Computed values

## 0°-aligned H-MoTe2 bilayer undergoing interlayer slip from AbA BcB to AbA CaC, sites lettered from the bottom, anions in capitals
rev-vdW-DF2 results
remark: not checked against measurements; sensitive to the choice of valence shells
interlayer cohesive energy: 22.60 meV Å⁻²
barrier height along the sliding path: 22.48 meV per unit cell
area-normalized sliding barrier: 2.092 meV Å⁻²
maximum interfacial shear stress between the sliding layers: 523 MPa

## the reaction star-C4* → CCC* + C* on Mo(110), star-C4: three bare carbon atoms around a fourth
optB88-vdW//rev-vdW-DF2 results
remark: not checked against measurements
ΔrE for separately adsorbed species: -1.57 eV